According to HSE06 on r2SCAN geometries, an O atom (bonded to 1 Ga and 2 Zn; 3.90 Å from the defect) at an O vacancy (charge +2; the missing O was bonded to 1 In and 3 Zn; nearest metals In at 2.2 Å, Zn at 2.3 Å, Zn at 2.4 Å, Zn at 2.5 Å and Ga at 3.6 Å) in underdense amorphous InGaZnO₄ of density 5.24 g/cm³ (remark: such values missed their lab check; a learned potential made the glass; includes a lasting rearrangement of the glass) has a ¹⁷O quadrupole coupling constant (C_Q) of 4.60 MHz.
According to r2SCAN+rVV10, W_2 cluster on α-cristobalite SiO₂(101) with 4.9 single silanols per nm² (lowest flat-lying form) (remark: may include a change of the surface itself) has a smallest W-W separation within the cluster of 2.10 Å, a nearest-neighbor distance to a surface O atom of 2.33 Å, a cluster net charge from Bader analysis of 0.15 e, a Σm_Hirshfeld over the cluster atoms (spin only) of 0.1 Bohr magnetons and a binding energy of the cluster to the surface, relative to the free cluster in the same frozen geometry (positive if bound) of 1.06 eV.